Calculated properties

## α-GeTe in R3m, compare: structure
LDA against the same structure relaxed again results
LDA energy relative to the lower-energy structure reported for its trial: -18 meV atom⁻¹